Calculated properties

Within HISS, the Ge_2O≡Ge• dangling bond with added SH, near the HfO₂/Ge(001) interface (0.3 Å deep in Ge, interface 2, bottom Ge(001)/HfO₂ interface) (remark: one site in one model; one charge is only metastable; a lower structure may be missing; a nearby site is lower; a lower state of another sort isn't counted; the same calculation in HSE06 missed its lab check) is found to have a (+1/0) charge transition level above the Ge VBM of -0.44 eV.